Simulation summary

| compound | space group | theory | result |
|---|---|---|---|
| monoclinic Ta3Co2B4 | C2/m | DFT (PBE) | heat of formation -0.64 eV per atom |
| NiBO3 | R-3 | hybrid DFT (HSE06) | computed electronic band gap 1.47 eV |
| BaMgTi2O6 | R3 | DFT (r2SCAN) | net spin moment 0.00 μB per atom |
| orthorhombic RbBi2CuTeSe3 | Cmcm | r²SCAN+rVV10 | heat of formation -0.55 eV per atom |